DFT results

Within rev-vdW-DF2, MoHO2F on Mo(110) is found to have a shortest bond from adsorbate Mo to surface Mo of 2.48 angstrom, a smallest bond length between H of the adsorbate and Mo of the surface of 1.97 angstrom, a smallest bond length between O of the adsorbate and Mo of the surface of 2.10 angstrom, a length of the Mo–F bond in the adsorbed state of 1.90 angstrom, a length of the Mo–H bond in the adsorbed state of 1.92 angstrom and a largest Mo-O bond length inside the adsorbate of 2.24 angstrom.